First-principles data

PET-OMAD-S (machine-learned potential) gives monoclinic Ir2Rh3 in #11 a shear modulus (Hill average) of 209.6 GPa, a Young's modulus (Hill average) of 515.5 GPa, a Poisson's ratio (Hill average) of 0.230, a longitudinal speed of sound in a polycrystal of 5.965 km/s, a transverse speed of sound in a polycrystal of 3.532 km/s and an elastic Debye temperature of 486.7 K.